Simulation summary

At the DFT (r2SCAN) level, Al [Fm-3m] (under [100] uniaxial tensile stress) shows a transverse strain (along [010], at 15% tensile strain) of -3.0 % and a transverse strain (along [010], at 17.5% tensile strain) of -3.3 %.
At the ωB97M-V//ωB97X-D3(BJ) level, the gas-phase dissociation As(SiMe3)Cl2 → AsCl2 + SiMe3 (remark: not checked against measurements) shows a bond dissociation energy at 0 K of 2.80 eV.
According to PBEsol + dilute-defect thermodynamics with r2SCAN vibrations, a titanium-on-aluminum antisite defect in Al<sub>2</sub>Ti [Cmmm] (4-fold site of point symmetry m2m, a axis shorter than b axis) (remark: not checked against measurements) has a log10 of the equilibrium concentration per lattice site at 400 °C (stoichiometric crystal) of -9.4, a log10 of the equilibrium concentration per lattice site at 400 °C (0.2 at.% excess Al) of -14.9 and a log10 of the equilibrium concentration per lattice site at 400 °C (0.2 at.% excess Ti) of -4.0.
According to DFT-PBEsol, an uncharged 180° domain wall in an NbOI2-type monolayer of NbOBr2 (started between two pairs of chains, two walls per 4 cells) (remark: not checked against measurements; the wall may be at a saddle, and functionals differ widely) has a wall energy (negative if stripes are preferred) of 0.18 meV/Å, a wall width (from the steepest gradient between rows) of 4.0 Å and a peak polar displacement between the walls as a share of the uniform layer's of 1.
According to DFT (r2SCAN), diffusion of interstitial carbon in RhAl [Pm-3m] (rate-limiting transition state for 3D diffusion, C with 4 Al and 2 Rh neighbors) has a Bader charge of C of -1.80 e and a Bader volume of C of 11.5 Å³.
According to transition-state theory on optB88-vdW//r2SCAN+rVV10, the reaction MoO2Cl2 → MoOCl2* + O* at a full inhibitor layer of 3-hexyne (bound by hexyne → C6H9* + ½ H2; 3.2 per nm²) on Ru(0001) (clean surface) (surface cell area 1.57 nm², p = 10 Pa) (remark: not checked against measurements; from a constrained structure, not a true saddle; the inhibitors move aside, over an unknown barrier; the product can fall back, so it assumes a further step that takes 1 s; the top may be a constrained point on the way into the layer; with estimated vibrations) has a log10 of the net rate per site in s⁻¹, ignoring competing reactions (250 °C) of -9.1, a log10 of the net rate per site in s⁻¹, ignoring competing reactions (400 °C) of -10.1 and a log10 of the net rate per site in s⁻¹, ignoring competing reactions (550 °C) of -10.7.
At the rev-vdW-DF2 level, P2 adsorbed on the Ni/Si-terminated NiSi(111) surface shows a net Bader charge on the adsorbate of -1.27 e, a work function change on adsorption (one adsorbate per 1.16 nm²) of 0.17 eV and a highest harmonic wavenumber of the adsorbate of 369 cm-1.
At the r2SCAN-D4//ωB97X-D3(BJ) level, the gas-phase DEA reaction HCS + e⁻ → CH + S⁻ (remark: not checked against measurements) shows a thermochemical threshold energy at 0 K of 4.17 eV.
According to harmonic transition-state theory on RPBE//rev-vdW-DF2, CH<sub>3</sub>NCH(ads) → CH<sub>3</sub>N(ads) + CH(ads) on CoSi<sub>2</sub>(111) (Si termination, Si precoverage 13.5 nm⁻²) (lateral cell area: 1.12 nm²) (remark: the surface itself rearranges) has a log10 of the forward rate constant in s⁻¹ (200 °C) of -0.2, a log10 of the forward rate constant in s⁻¹ (300 °C) of 2.1, a log10 of the forward rate constant in s⁻¹ (400 °C) of 3.7 and a log10 of the backward rate constant in s⁻¹ (300 °C, per site at unit coverages) of -4.5.
According to harmonic transition-state theory on RPBE//rev-vdW-DF2, the reaction Co(tmeda)Cl2* + Al(C2H5)3* → Co(tmeda)Cl* + Al(C2H5)3Cl* on Al/Co-terminated CoAl(110) (tmeda: tetramethylethylenediamine) (remark: may include the slab's own magnetism; only an estimate, as no saddle converged) has a log10 of the forward rate constant in s⁻¹ (200 °C, per site at unit coverages) of -5.8, a log10 of the forward rate constant in s⁻¹ (300 °C, per site at unit coverages) of -2.9 and a log10 of the forward rate constant in s⁻¹ (400 °C, per site at unit coverages) of -0.9.
At the r2SCAN-D4//PBE0-D3(BJ) level, the gas-phase reaction SbH2(NMe2) → SbH + HNMe2 (remark: not checked against measurements; the products need a change of spin) shows an activation enthalpy at 298 K (one step) of 150.2 kJ/mol.
At the DFT (r2SCAN) level, Ru interstitial in a-Al<sub>2</sub>SiO<sub>5</sub> (charge state q = +1, arithmetic mean over cells) (remark: not checked against measurements; a learned potential made the glass) shows a barrier to migrate 10 Å from its lowest site of 1.96 eV.
According to RPBE on rescaled r2SCAN geometries, cleavage fracture on a (111) plane decorated with Y_Cu substitutional defects in Cu [Fm-3m] (Y areal density 4.52 nm⁻², i.e. 1 per 4 in-plane primitive cells, uncharged cell, interlayer spacing 2.06 Å at the cut) (remark: not checked against measurements) has a change in the rigid work of separation per Y atom (from the pure crystal's) of -0.90 eV, a peak traction (in rigid separation, estimated at r2SCAN's peak opening) of 8.93 GPa and a relative change in the peak traction (from the pure crystal's, estimated at r2SCAN's peak opening) of -48.5 %.
At the HSE06 on r2SCAN geometries level, an O atom (bonded to 1 In and 2 Ga at 1.82 to 2.15 Å) in low-density a-InGaZnO<sub>4</sub> (ρ = 5.53 g/cm³) (defect-free, melt-quenched sample 6) (remark: such values missed their lab check; a learned potential made the glass) shows a quadrupole coupling C_Q of ¹⁷O of 5.77 MHz.
According to B2GP-PLYP-D3(BJ)//ωB97X-D3(BJ), the gas-phase dissociation GeFBr → GeF + Br (remark: not checked against measurements) has a bond dissociation energy at 0 K of 3.60 eV.
According to transition-state theory on rev-vdW-DF2//r2SCAN+rVV10 (no better than guessing on published processes), the initial uptake of tetrakis(dimethylamido)hafnium after the inhibitor N,N-dimethylaniline (100 Pa; a full layer wherever it stays) on bare W(110) versus amorphous Si3N4 with 4.3 NH2 and 4.3 NH per nm² (precursor at 10 Pa) (remark: this method missed its lab check on sticking probabilities; first steps on ideal surfaces, not a film's selectivity; one patch of a glass that a learned potential made; the slab has a lower form; this approach missed its lab check on selectivity; uptake on W(110) is rough) has a log10 of the uptake rate on W(110) over that on Si3N4 (150 °C) of -14.6, a log10 of the uptake rate on W(110) over that on Si3N4 (250 °C) of -11.8 and a log10 of the uptake rate on W(110) over that on Si3N4 (350 °C) of -9.9.